C20H10ClFN2O in P-1; r2SCAN+rVV10; calculated band gap 1.58 eV
Sb2TeS2 in #166; DFT-HSE06; calculated band gap 1.19 eV